First-principles data

With CCSD(T)//ωB97X-D3(BJ), we obtain for electron-impact dissociative attachment of CrF3 gas forming CrF2 and F⁻ (remark: not checked against measurements) a thermochemical threshold energy at 0 K of 1.35 eV.
Calculations on the reaction Zn(CH3)2(g) + H* → ZnCH3* + CH4(g) (exchange with a surface group; the molecule's C atom bonds to the surface group's H atom, and the rest of the molecule stays on the surface) at a surface P atom on H-covered GaP(001), 2×2 reconstructed (one H per dimer, 1.18 nm² cell) with ωB97M-V//r2SCAN+rVV10 (remark: not checked against measurements) yield an activation barrier (from the adsorbed state) of 1.29 eV, a transition-state energy (relative to the separated reactants) of 0.76 eV, a reverse barrier (from the adsorbed products) of 2.04 eV and an overall barrier (largest rise from any state to a later one, desorption included) of 1.29 eV.